Simulation summary

r2SCAN+rVV10 run on methyl-terminated OSG (SiCOH) with Me/Si ≈ 0.67 (Si27C18O45H54 cell), reaction Si-O + NH3 → Si-NH2 + H-O of one molecule with one Si-O bond, site selected for a low-energy activated complex, Si–O distance 1.64 Å, first shell of 3 O and 1 C for the attacked Si and 2 Si for the leaving O, Si–O–Si = 130° (remark: this method missed its lab check on reaction energies; the glass is a bond-switching model) finished: free energy of reaction (each gas at 1 bar, 25 °C) = 0.69 eV, free energy of reaction (each gas at 1 bar, 400 °C) = 1.29 eV, free energy of reaction (each gas at 1 bar, 900 °C) = 2.04 eV
r2SCAN+rVV10 run on amorphous SiBCN network in which 8% of the atoms are hydrogen (simulation cell Si28B24N54C8H10), reaction Si-C + HF → Si-F + H-C of one molecule with one Si-C bond, at one 1.77 Å bond picked for a low product, with the attacked Si bonded to 2 N and 1 C, and the leaving C to 1 B and 2 Si at angles of 110° and 117° to the bond (remark: this method missed its lab check on reaction energies; the glass is a bond-switching model; other bonds change too; this glass's gap and easiest reactions may be those of defects; the molecule splits at another bond first; the attacked bond doesn't fully break) finished: free energy of reaction (each gas at 1 bar, 25 °C) = -2.99 eV, free energy of reaction (each gas at 1 bar, 400 °C) = -2.38 eV, free energy of reaction (each gas at 1 bar, 900 °C) = -1.59 eV
r2SCAN+rVV10 run on hydrogenated amorphous SiC with 42 atomic percent hydrogen (simulated as Si40C44H60), reaction Si-C + NH3 → Si-NH2 + H-C of one molecule with one Si-C bond, for cleavage of one typical Si–C bond of length 1.9 Å, Si center bound to 4 C, departing C bound to 2 H and 2 Si, angles at C of 106°, 108° and 109° to the bond (remark: this method missed its lab check on reaction energies; the glass is a bond-switching model) finished: free energy of reaction (each gas at 1 bar, 25 °C) = 2.33 eV, free energy of reaction (each gas at 1 bar, 400 °C) = 2.96 eV, free energy of reaction (each gas at 1 bar, 900 °C) = 3.77 eV
r2SCAN+rVV10 run on non-crystalline MgSiO3, reaction Si-O + H2O → Si-OH + H-O of one molecule with one Si-O bond, attack on Si with 4 O ligands, at one bond of length 1.6 Å selected for a low TS, leaving O attached to 1 Si and 3 Mg at 116°, 118° and 139° relative to the bond (remark: this method missed its lab check on reaction energies; a learned potential made the glass; other bonds change too; the search is unsure in glasses with a metal; the attacked bond doesn't fully break; counted from a lower form of the glass) finished: free energy of reaction (each gas at 1 bar, 25 °C) = 0.31 eV, free energy of reaction (each gas at 1 bar, 400 °C) = 0.94 eV, free energy of reaction (each gas at 1 bar, 900 °C) = 1.75 eV